First-principles data

Q: What does r²SCAN + one-dimensional multiphonon theory with HSE06 coupling give for Ir on Si's site in beta-Si3N4 (P63/m) (net spin 1 μB at charge 0 and 2 μB at charge -1) (remark: the spin is unsure; from an extrapolated curve; other routes probably dominate; such values missed their lab check badly, and real capture can be far faster)?
A: The direct multiphonon capture cross-section at 300 K (hole capture at charge -1) is 1.4e-20 cm².

Task: estimate the HSE06 + one-dimensional multiphonon theory result for Hf(i) in monoclinic hafnium dioxide (P21/c) (N↑ − N↓ equivalent to 0 μB at q = +4 and 1 μB at q = +3) (remark: an unsure charge correction; from an extrapolated curve; other routes probably dominate; such values missed their lab check badly, and real capture can be far faster).
Answer: direct multiphonon capture cross-section at 300 K (electron capture at charge +4) 6.3e-21 cm², direct multiphonon capture cross-section at 150 K (electron capture at charge +4) 1.6e-21 cm², direct multiphonon capture cross-section at 450 K (electron capture at charge +4) 4.3e-20 cm², direct multiphonon capture coefficient at 300 K (electron capture at charge +4) 5.9e-14 cm³/s and activation energy of the capture cross-section near 300 K (electron capture at charge +4) 0.10 eV